## Al (Fm-3m), Ti on Al's site, 108-site supercell
r²SCAN results
local magnetic moment on Ti: 0.00 Bohr magnetons

## RuAl (Pm-3m), Ti occupying the Ru site at the (110) glide plane, sheared to the top of the [001] slip barrier,
r²SCAN results
remark: this method probably overstates the magnetism
local magnetic moment on Ti in the site adjacent to the fault plane: 0.03 Bohr magnetons
μ(Ti) far from the fault: 0.00 Bohr magnetons

## Zr (P63/mmc), titanium diffusion via vacancies, substitutional on the Zr site, paired with V_Zr
r²SCAN results
μ(Ti) in the lowest-energy state: 0.0 Bohr magnetons
relaxation volume Ω_rel of the lowest-energy state: -16.3 Å³
minimum Ti-Zr distance in the ground state: 3.11 angstrom